Within r2SCAN, CoFeSi2 (R3) is found to have a theoretical electronic band gap of 0.0 eV.

Within r2SCAN, Na2NbO4Ta (P-6m2) is found to have a net spin moment of 0.0 μB/atom.